Computed values

[HSE06 ΔSCF] film of HfO₂ on SiO₂-covered Si(110), O atom (bonded to 4 Hf at 2.03 to 2.77 Å; 2.6 Å from the defect's centre; 1.1 Å into the amorphous HfO2 from the SiO2/HfO2 interface nearest the channel's upper face) at an O vacancy (charge 0; 1.5 Å into the amorphous HfO2 from the SiO2/HfO2 interface nearest the channel's upper face) in a stack (remark: atoms' shifts narrowly missed their lab check; one small model of the interface): O 1s CLS vs. the same atom with the defect absent = 0.09 eV